Calculated properties

a free-standing (210) film of 12 cation layers cut from antipolar orthorhombic (Pbca) HfO2, indexed on a 10.0 × 5.2 × 5.0 Å cell, bare
functional: one-shot HSE06 on r2SCAN+rVV10 orbitals and geometries
remark: this method missed its lab check; the k-mesh can miss a band edge
mean bulk-based ionization potential (IP) of the top and bottom surfaces: 7.16 eV